bare Ru(0001), reaction HfCp(NMe2)3 → C11H22HfN3* + H* (by C-H scission; HfCp(NMe2)3 = (cyclopentadienyl)tris(dimethylamido)hafnium) at a full inhibitor layer of ethanethiol (bound by EtSH → C2H5S* + ½ H2; 6.3 per nm²), less one molecule per cell,, 1.57 nm² cell, gas at 10 Pa; transition-state theory on optB88-vdW//r²SCAN+rVV10 (remark: not checked against measurements; an unconfirmed saddle; other bonds change too; the inhibitors move aside, over an unknown barrier; with estimated vibrations); log10 of the back-reaction rate constant in s⁻¹ at 250 °C: 7.5